According to r2SCAN+rVV10, NaSr2BiO (#123) has an energy separation between the two highest valence bands of 0.22 eV. At the r²SCAN level, TaPtAl (#216) shows an energy separation between the two highest valence bands of 0.00 eV. At the r2SCAN+rVV10 level, RbLiPbBr4 (#11) shows an energy separation between the two highest valence bands of 0.00 eV. At the r2SCAN+rVV10 level, C8H15N3O3S (#2) shows an energy separation between the two highest valence bands of 0.00 eV. According to r²SCAN, KCd(NO2)3 (#146) has an energy separation between the two highest valence bands of 0.00 eV. According to r2SCAN+rVV10, AsSe2 (#4) has an energy separation between the two highest valence bands of 0.01 eV. At the r2SCAN+rVV10 level, ReI3 (rhenium triiodide) (#11) shows an energy separation between the two highest valence bands of 0.00 eV. At the r²SCAN level, Rh3InSnS2 (#166) shows an energy separation between the two highest valence bands of 0.00 eV. At the r²SCAN level, Ta2O5 (tantalum pentoxide) (#10) shows an energy separation between the two highest valence bands of 0.03 eV. At the r2SCAN+rVV10 level, C16H13BrN2O3 (#9) shows an energy separation between the two highest valence bands of 0.00 eV. At the r2SCAN+rVV10 level, YAsS3 (#40) shows an energy separation between the two highest valence bands of 0.52 eV. According to r²SCAN, Cu2ZnO4 (#88) has an energy separation between the two highest valence bands of 0.00 eV.